First-principles data

| Formula | System | Functional | Remark | Mean F-Zr ICOHP for added F bonded to 2 Zr [eV] | Mean ICOBI per F–Zr bond, added F with 2 Zr neighbors |
|---|---|---|---|---|---|
| initially bare m-ZrO$_{2}$($\bar{1}$11) after substitution of 3.0 O/nm² by 2 F per O removed | surface unit cell of 1.33 nm² | r2SCAN+rVV10 | from a provisional projection | -3.33 | 0.37 |